Simulation summary

Formula & Space group & System & Functional & Formation energy E_f [eV] \\
\hline
Zn2SeTe & #115 & neutral V_Te defect, 32-atom supercell, referenced to the pure elements & PBEsol & 2.84 \\
trigonal GST-147 & - & neutral Ge_Te defect (site 4 of 4), 36-atom supercell, referenced to the pure elements & rev-vdW-DF2 & 1.51 \\
NaTh3 & Pm-3m & neutral Na vacancy, 32-atom cell, Na-rich & SevenNet-l3i5 (machine-learned potential) & -0.18 \\
ZrNi4Zn & #216 & neutral V_Ni defect, 24-atom supercell, referenced to the pure elements & MACE-MPA-0 (machine-learned potential) & 1.54 \\
MgCdCl4 & - & neutral Cl vacancy (next to 1 Cd and 2 Mg) in a sheet, 24-atom cell, from the pure elements & PBEsol & 3.64 \\
LaYAlGaO6 & #146 & neutral V_Ga defect, 40-atom supercell, referenced to the pure elements & PBE & 8.46 \\
epsilon-indium monoselenide & #187 & neutral V_In defect (site 2 of 2), 32-atom simulation cell, In-rich chemical potentials & SevenNet-0+D3(BJ) (machine-learned potential) & 1.88 \\
Bi2O2Se (bismuth oxyselenide) & #139 & neutral V_O defect, 25-atom supercell, referenced to the pure elements & PBEsol & 3.35 \\